DFT results

Compound  Symmetry  Method  Remark  Top optical phonon [cm⁻¹]
Ti5PtZn2  I4/mmm  MACE-MPA-0 (machine-learned potential)  without LO-TO splitting  251
AuAsTe  Cm  PBEsol  without LO-TO splitting  174